Simulation summary

formula & space group & case & functional & remark & result \\
\hline
(Mg, Sn) co-doped layered hexagonal AlN with 8.33% Mg and 8.33% Sn on the cation sites, layers held flat & - & zero pressure, one Al$_{40}$Mg$_{4}$Sn$_{4}$N$_{48}$ SQS & r²SCAN & not checked against measurements & lattice parameter a 3.343 Å; c-axis lattice parameter 4.252 Å \\
amorphous oxide with a metal composition of In:Ga:Zn = 1:4:1 & - & O atom (bonded to 2 Ga and 1 Zn; 2.54 Å from the defect) at an O vacancy holding one H (charge +1; as H on metal; the missing O was bonded to 3 Ga and 1 Zn; nearest metals Ga at 1.8 Å, Ga at 2.0 Å, Ga at 2.4 Å, Zn at 2.6 Å and Ga at 3.6 Å) & LAK on r2SCAN geometries & such values missed their lab check; a learned potential made the glass & C_Q(¹⁷O) 5.74 MHz \\
amorphous oxide with a metal composition of In:Ga:Zn = 3:1:2 & - & O atom (bonded to 1 In, 1 Ga and 2 Zn; 3.06 Å from the defect) at an O vacancy holding two H (charge +2; as one H on metal and a hydroxyl; the missing O was bonded to 1 In and 2 Zn; nearest metals Zn at 1.9 Å, Zn at 2.0 Å, In at 2.1 Å, In at 3.3 Å and Ga at 3.4 Å) & LAK on r2SCAN geometries & such values missed their lab check; a learned potential made the glass; the sign means little, as η is near 1 & C_Q(¹⁷O) -1.93 MHz \\
tantalum carbide (TaC) & Fm$\bar{3}$m & unsupported (111) film with a thickness of 0.64 nm, made, 5 atomic planes, both outermost planes Ta, [1$\bar{2}$1] transport at 300 K & r²SCAN & not checked against measurements & ballistic-limit G/W 6.46 G₀/nm; conductance per unit cross-section in the ballistic limit 0.776 ×10¹⁵ S/m²; ballistic conductance per unit area relative to bulk 0.701; conductivity relative to bulk at the same constant relaxation time 0.353 \\
4H-silicon carbide & P6$_{3}$mc & phosphorus–nitrogen defect pair (PC–NC), lowest-energy structure taken separately for each charge & HSE & its two charges lie on unlike sites or axes; a charge isn't stable at this strain; not checked against measurements & ε(+1/0) − E$_{VBM}$ at +2% biaxial (001) strain 2.322 eV \\
Zn$_{7}$MgSe$_{8}$ & F$\bar{4}$3m & selenium-site oxygen (OSe), site 16e of an ordered alloy, neighbours 3×Zn and 1×Mg, ⟨d⟩ = 2.47 Å, all Δμ = 0 (elemental references) & rev-vdW-DF2 with HSE06 band edges & not checked against measurements & defect formation enthalpy with the Fermi energy at midgap -1.39 eV; thermodynamically stable charge state at E$_{F}$ = E$_{VBM}$ + E$_{g}$/2 0.00 e \\
splitting of CH$_{3}$OH* into co-products CH$_{3}$* and OH* on the (100) face of iridium & - & - & harmonic transition-state theory on r2SCAN+rVV10//rev-vdW-DF2 & the same calculation in rev-vdW-DF2 missed its lab check on barriers & log10(k$_{f}$/s⁻¹) at 200 °C -1.9; log10(k$_{f}$/s⁻¹) at 300 °C 0.8; log10(k$_{f}$/s⁻¹) at 400 °C 2.7; common logarithm of the rate constant of the back reaction in s⁻¹ per site, at 300 °C and unit coverages -6.9; log10 of the reactive sticking coefficient at 300 °C -7.7 \\
bare, unpassivated (100) TiN & - & C atom (in C6H5CoO; bonded to O and Co, and to Ti of the surface) of the adsorbed product of the step CoCp(CO)2 → Co(C5H5)(CO)* + CO*, adsorbate coverage of 0.86 per nm² & PBEsol ΔSCF on r2SCAN+rVV10 geometries & its lab check passed, but had no case like this; the product may have lower forms & BE(C 1s) relative to the Fermi edge with single-line experimental calibration 285.53 eV \\
H-terminated Si(111) (one H per surface Si atom) & - & etch step (*Si)SiBr3 + HBr(g) → *SiH + SiBr4(g) (HBr breaking the last Si-Si back bond; once the site has reacted with 2 HBr), A$_{cell}$ = 1.15 nm² & HSE06-D3(BJ)//r2SCAN+rVV10 & its k-points omit Γ, so the gap may be too wide; may include the relief of strain in an etched pit & calculated band gap E$_{g}$ of the thin slab after reaction (surface states included, any gas-phase product removed) 1.93 eV; vacuum-referenced energy of the slab's highest occupied state after reaction and desorption of any volatile product -5.30 eV; lowest unoccupied eigenvalue of the reacted slab, referenced to the vacuum level, with no gas-phase products present -3.38 eV \\
WS2 & - & recoiling S atom, 2H polytype, bonded to 3 W, 150-atom cell at 0 K, at r2SCAN+rVV10's lattice, kicked along [-1 0.24 0.76 0.03], 38° from pointing at a bonded neighbour, on a line that passes 0.9 Å from the S atom 3.0 Å ahead, one trajectory after a recoil of 20.6 eV & PBEsol on r2SCAN geometries & not checked against measurements & stored energy E$_{stored}$ of the displacement damage after structural relaxation 6.61 eV \\
the reaction RuCp2* → Ru(Cp)* + (Cp)* on Ru(0001) precovered with 3.8 CO per nm² & - & 1.59 nm² cell & harmonic transition-state theory on rev-vdW-DF2 & this method missed its lab check on clean surfaces' barriers; the saddle is mainly another motion than the bond's breaking; may be too fast, as any rise to the separated fragments isn't counted & log10(k$_{f}$/s⁻¹) at 200 °C -0.9; log10(k$_{f}$/s⁻¹) at 300 °C 1.5; log10(k$_{f}$/s⁻¹) at 400 °C 3.1 \\
amorphous In-Zn oxide (In:Zn = 5:1) & - & O atom (bonded to 2 In and 2 Zn; 2.88 Å from the defect) at interstitial H (charge -1; as a hydroxyl; nearest metals Zn at 2.2 Å, In at 2.4 Å, In at 2.5 Å, In at 2.7 Å and In at 3.1 Å) & r²SCAN & such values missed their lab check; a learned potential made the glass; the structure isn't a minimum in HSE06; it may ionize in a larger cell; metals trap two of the electrons, and in HSE06 such forms are almost never as stable as charge +1; includes a lasting rearrangement of the glass & C_Q(¹⁷O) 1.76 MHz; asymmetry parameter of the nuclear quadrupole interaction 0.31 \\